PBEsol run on antipolar Pbca phase of Hf0.5Zr0.5O2 with Cd substituted on 6.25% of the cation sites and 3.12% of the O sites vacant for charge compensation, σ = 0, single SQS configuration, Hf15Zr15Cd2O62 (remark: not checked against measurements) finished: shortest pseudocubic lattice parameter = 5.001 Å, intermediate edge length of the pseudocubic cell = 5.094 Å, longest pseudocubic axis = 5.244 Å
r²SCAN run on antipolar Pbca phase of ZrO2 with La substituted on 6.25% of the cation sites and 1.56% of the O sites vacant for charge compensation, σ = 0, single SQS configuration, Zr30La2O63 (remark: not checked against measurements) finished: shortest pseudocubic lattice parameter = 5.075 Å, intermediate edge length of the pseudocubic cell = 5.144 Å, longest pseudocubic axis = 5.298 Å
PBEsol run on HfO2 with the monoclinic P21/c structure and 6.25% cationic substitution by Sn, ε_xx = ε_yy = -2% referred to the polar phase's (111) plane, this phase's own lowest-energy orientation, one SQS realization, Hf30Sn2O64 (remark: not checked against measurements; the monoclinic phase is strongly distorted) finished: shortest pseudocubic lattice parameter = 5.018 Å, intermediate edge length of the pseudocubic cell = 5.141 Å, longest pseudocubic axis = 5.347 Å
r2SCAN+rVV10 run on Ce-doped monoclinic HfO2 (P21/c) with 12.5% of the cations substituted and the dopants clustered on neighboring sites, Hf28Ce4O64 supercell, zero stress finished: shortest pseudocubic lattice parameter = 5.151 Å, intermediate edge length of the pseudocubic cell = 5.228 Å, longest pseudocubic axis = 5.309 Å
HSE06 run on monoclinic (P21/c) HfO2 with Ce on 6.25% of the cation sites, stress-free, one quasi-random Hf30Ce2O64 cell (remark: not checked against measurements) finished: shortest pseudocubic lattice parameter = 5.156 Å, intermediate edge length of the pseudocubic cell = 5.191 Å, longest pseudocubic axis = 5.331 Å
r²SCAN run on antipolar orthorhombic (Pbca) ZrO2 with Sc on 6.25% of the cation sites and compensating vacancies on 1.56% of the O sites, clamped to the polar phase's (001) plane at -1% biaxial strain, in its own lowest orientation, one quasi-random Zr30Sc2O63 cell (remark: not checked against measurements) finished: shortest pseudocubic lattice parameter = 5.020 Å, intermediate edge length of the pseudocubic cell = 5.130 Å, longest pseudocubic axis = 5.223 Å
r²SCAN run on gallium and phosphorus co-doped HfO2, monoclinic P21/c polymorph, 9.38% and 9.38% of cation sites respectively, σ = 0, single SQS configuration, Hf26Ga3P3O64 (remark: not checked against measurements) finished: shortest pseudocubic lattice parameter = 5.075 Å, intermediate edge length of the pseudocubic cell = 5.185 Å, longest pseudocubic axis = 5.352 Å
r²SCAN run on monoclinic (P21/c) Hf0.5Zr0.5O2 with Al on 3.12% of the cation sites, Y on 3.12% of the cation sites and compensating vacancies on 1.56% of the O sites, stress-free, one quasi-random Hf15Zr15AlYO63 cell (remark: not checked against measurements) finished: shortest pseudocubic lattice parameter = 5.144 Å, intermediate edge length of the pseudocubic cell = 5.198 Å, longest pseudocubic axis = 5.299 Å